{"formula": "monoclinic calcium palladium arsenide Ca2Pd9As3", "sg": "C2/c, No. 15", "xc": "r2SCAN", "plasma frequency [eV]": 2.70, "rms Fermi velocity [×10⁵ m/s]": 3.10, "resistivity times mean free path [×10⁻¹⁶ Ω m²]": 22.6, "lowest plasma frequency [eV]": 2.30, "highest plasma frequency [eV]": 3.13, "resistivity times mean free path along best axis [×10⁻¹⁶ Ω m²]": 17.3}
{"formula": "Ca3Zn7Ga4", "sg": "C2/m", "xc": "r2SCAN", "width of hyperbolic range [eV]": 0.00, "mean interband ε2 from 800 to 2500 nm": 43}
{"formula": "orthorhombic intermetallic CaPd4Zn2", "sg": "Fmmm, No. 69", "xc": "r2SCAN", "field gradient Vzz (Ca) [×10²¹ V/m²]": 2.01, "field gradient's asymmetry (Ca)": 0.79, "quadrupole coupling size (Ca) [MHz]": 1.99, "highest NQR line (Ca) [MHz]": 0.398, "field gradient Vzz (Zn) [×10²¹ V/m²]": -5.83, "field gradient's asymmetry (Zn)": 0.03}
{"formula": "orthorhombic ordered Hf0.5Ti0.5Si", "sg": "Pmn21, No. 31", "xc": "r2SCAN", "states at the Fermi level [per eV per atom]": 0.23}
{"formula": "monoclinic potassium thallium iron chloride K3TlFe2Cl9", "sg": "Cm, No. 8", "xc": "HSE06", "theoretical band gap [eV]": 1.6}
{"formula": "Nb3V(PO4)6", "sg": "P1", "xc": "r²SCAN+U", "distance to the next valence band of its spin [eV]": 0.00, "distance to the valence top of the other spin [eV]": 1.93}
{"formula": "monoclinic Y3PO3", "sg": "C2/m, No. 12", "xc": "r²SCAN shifted to the HSE06 gap", "refractive index at 589 nm (at 13° from a)": 2.49, "refractive index at 589 nm (at 42° from c)": 2.61, "refractive index at 589 nm (along b)": 3.20}
{"formula": "MnNiPtIn", "sg": "F-43m", "xc": "r2SCAN", "states at Fermi level with spin-orbit coupling [per eV per atom]": 0.60}
{"formula": "tetragonal Pt4Ba2Ge3Sb", "sg": "P-4m2, No. 115", "xc": "r2SCAN", "formation energy [eV/atom]": -0.8}
{"formula": "cubic strontium bismuth scandium oxide Sr2BiScO6", "sg": "Fm-3m, No. 225", "xc": "r2SCAN", "electrons per atom (filled shells, O 2p)": 5.1, "band centre from the valence band top (filled shells, O 2p) [eV]": -1.78}
{"formula": "monoclinic bismuth zinc chromium oxide BiZnCrO5", "sg": "P21/c, No. 14", "xc": "r²SCAN+U", "electron mass (at 14° from [10−1]) [m_e]": 3.5, "electron mass (at 10° from [101]) [m_e]": 4.5, "electron mass (along b) [m_e]": 9.8}
{"formula": "FeZn8", "sg": "I4/mmm", "xc": "r2SCAN", "largest spin moment within a sphere [μB]": 2.59}
{"formula": "orthorhombic intermetallic Cs2KInBi2", "sg": "Ibam, No. 72", "xc": "r²SCAN+rVV10", "electron density of states mass [m_e]": 0.12, "effective density of conduction states at 300 K [per cm³]": 1.1e+18, "distance to the next conduction band [eV]": 0.57, "hole mass [m_e]": 1.1, "hole density of states mass [m_e]": 2.2, "effective density of valence states at 300 K [per cm³]": 8e+19}
{"formula": "triclinic La2S6O21", "sg": "P-1, No. 2", "xc": "r2SCAN", "nearest neighbours (S–O) [Å]": 1.42, "nearest neighbours (La–O) [Å]": 2.45}
{"formula": "monoclinic intermetallic PdPt8Al2", "sg": "C2/m, No. 12", "xc": "r2SCAN", "permittivity at 633 nm (ε1)": -13, "permittivity at 633 nm (ε2)": 23}
{"formula": "cubic gadolinium indium nitride Gd3InN", "sg": "Pm-3m, No. 221", "xc": "r2SCAN", "remark": "metallic, and in good metals electrons carry most of the heat", "bulk over shear modulus": 1.44, "longitudinal sound speed [km/s]": 4.40, "transverse sound speed [km/s]": 2.64, "mean sound speed [km/s]": 2.92, "Debye temperature [K]": 305, "minimum lattice thermal conductivity [W/(m K)]": 0.66}
{"formula": "trigonal strontium manganese fluoride SrMnF6", "sg": "P-31c, No. 163", "xc": "r²SCAN+U", "formation energy [eV/atom]": -3.2}
{"formula": "Zr6RhIn2", "sg": "P-62m", "xc": "r2SCAN", "interband ε2 (3 eV)": 14, "interband ε2 (5 eV)": 8.6}
{"formula": "orthorhombic calcium gallium nitride Ca2GaN", "sg": "Cmcm, No. 63", "xc": "r2SCAN", "electrons per atom (filled shells, Ga 4s)": 1.4, "band centre from the Fermi level (filled shells, Ga 4s) [eV]": -5.78, "electrons per atom (filled shells, Ga 4p)": 2.4, "band centre from the Fermi level (filled shells, Ga 4p) [eV]": -1.84, "electrons per atom (filled shells, N 2p)": 4.8, "band centre from the Fermi level (filled shells, N 2p) [eV]": -1.31}
{"formula": "tetragonal strontium oxide Sr5O4", "sg": "I4/m, No. 87", "xc": "r2SCAN", "gap slope with pressure [meV/GPa]": -52.5, "theoretical gap slope with log volume [eV]": 3.52, "theoretical least direct gap slope with log volume [eV]": 0.43, "hydrostatic bulk modulus [GPa]": 66.9}
{"formula": "monoclinic barium zinc phosphide BaZnP", "sg": "C2/m, No. 12", "xc": "r²SCAN+rVV10", "volume [Å³/atom]": 27}
{"formula": "6R-lead iodide", "xc": "r²SCAN+rVV10 shifted to the HSE06 gap", "refractive index at long wavelengths": 2.44, "electronic permittivity": 5.98, "refractive index at 589 nm": 2.63, "birefringence at long wavelengths": 0.039, "birefringence at 589 nm": 0.055, "Abbe number": 10, "experimental value": "PbI2 (P-3m1): refractive index 2.7, electronic permittivity 5.9 (along c, infrared reflectivity)"}
{"formula": "orthorhombic intermetallic Pt2ZrGa", "sg": "Cmcm, No. 63", "xc": "r2SCAN", "electrons per atom (filled shells, Pt 5d)": 8.9, "band centre from the Fermi level (filled shells, Pt 5d) [eV]": -3.93, "electrons per atom (filled shells, Zr 4d)": 2.9, "band centre from the Fermi level (filled shells, Zr 4d) [eV]": -3.10, "electrons per atom (filled shells, Ga 4s)": 1.2, "band centre from the Fermi level (filled shells, Ga 4s) [eV]": -7.57}
{"formula": "orthorhombic intermetallic Ta3W", "sg": "Cmcm, No. 63", "xc": "r2SCAN", "shear modulus [GPa]": 73.5, "Young's modulus [GPa]": 199, "Poisson ratio": 0.35, "density [g/cm³]": 17.3, "hydrostatic bulk modulus [GPa]": 227, "universal anisotropy index": 0.03}
{"formula": "monoclinic sodium aluminum sulfate", "sg": "C2/m, No. 12", "xc": "r2SCAN", "volume [Å³/atom]": 12}
{"formula": "C15H15FN2OS", "sg": "Cc", "xc": "r²SCAN+rVV10", "formation energy [eV/atom]": -0.2}
{"formula": "cubic Cs2LiCmI6", "sg": "Fm-3m, No. 225", "xc": "r²SCAN+rVV10", "energy above hull [meV/atom]": 3, "cohesive energy [eV/atom]": 3.24, "density [g/cm³]": 4.99, "net moment [μB per formula unit]": 7, "formation energy with spin-orbit coupling [eV/atom]": -1.610}
{"formula": "Tc3Te4Cl", "sg": "P-1", "xc": "r²SCAN+rVV10", "theoretical least direct gap with spin-orbit coupling [eV]": 0.18}
{"formula": "monoclinic intermetallic LaMg11Al", "sg": "C2/m, No. 12", "xc": "r2SCAN", "plasma frequency [eV]": 4.22, "rms Fermi velocity [×10⁵ m/s]": 6.60, "resistivity times mean free path [×10⁻¹⁶ Ω m²]": 19.8, "lowest plasma frequency [eV]": 3.58, "highest plasma frequency [eV]": 5.21, "resistivity times mean free path along best axis [×10⁻¹⁶ Ω m²]": 13.8}
{"formula": "orthorhombic intermetallic ZrMoAl", "sg": "Imma, No. 74", "xc": "r2SCAN", "interband ε2 (0.5 eV)": 58, "interband ε2 (0.75 eV)": 45, "interband ε2 (1 eV)": 47, "interband ε2 (1.25 eV)": 42, "interband ε2 (1.5 eV)": 34, "interband ε2 (2 eV)": 23}
{"formula": "monoclinic NiS3O9", "sg": "Cc, No. 9", "xc": "r²SCAN+U", "net magnetic moment [μB/atom]": 0.0}
{"formula": "triclinic C8HCsN4O2", "sg": "P-1, No. 2", "xc": "r²SCAN+rVV10", "bulk over shear modulus": 3.09, "longitudinal sound speed [km/s]": 3.19, "transverse sound speed [km/s]": 1.52, "mean sound speed [km/s]": 1.71, "Debye temperature [K]": 210, "minimum lattice thermal conductivity [W/(m K)]": 0.59}